Calculations on In5GaPAs5 [P3m1] with PET-OMat-S+D3(BJ) (machine-learned potential) (remark: without LO-TO splitting) yield a maximum zone-center phonon frequency (no LO-TO splitting) of 315 1/cm. Calculations on PdCoOS [R3m] (+2.4% uniaxial strain along [0001]) with DFT (r2SCAN) yield an average v_F of 3.624 10⁵ m/s. With HSE06@PBE, we obtain for InGaAl2N4 [P-42m] (-1% uniaxial strain along [100]) a theoretical direct gap E_g,dir of 2.903 eV. Calculations on YScAl2O6 [P-3m1] (+2.4% biaxial strain in the (10-10) plane, other dimensions held) with DFT (r2SCAN) yield a mean nearest-neighbour distance of 1.950 Å, a shortest Y nearest-neighbour distance of 2.250 Å and a longest Y bond length in the first coordination shell of 2.262 Å. Calculations on silicon(IV) sulfide [P4_2/nmc] with DFT-LDA yield a heat of formation of -0.70 eV atom⁻¹. When SiS2 (Ibam) is measured, the formation enthalpy is -250.6 kJ/mol (298 K). With DFT (PBE), we obtain for V2CO [R-3m] (+2% biaxial strain in the (0001) plane, other dimensions held) (remark: doubtful: it includes the strain energy of another functional's geometry) an E_strained − E_unstrained of -4.222 meV atom⁻¹. With r²SCAN+D3(BJ), we obtain for CdAl2SnO6 [P-3m1] a cell parameter a of 3.155 Å, a lattice parameter c of 13.37 Å, a density of 5.492 g/cm³, a mean nearest-neighbour distance of 1.905 Å, a shortest Al nearest-neighbour distance of 1.695 Å and a longest Al bond length in the first coordination shell of 1.885 Å. Calculations on a sheet of antimony(III) sulfide with PBE+D3(BJ) yield an ionization potential (IP) of 5.95 eV.